{"compound": "BaNaP", "space_group": "P-62m", "system": "(10-10)-oriented surface, 6.8 Å thick layer", "method": "r²SCAN", "calculated direct gap E_g,dir [eV]": 0.825}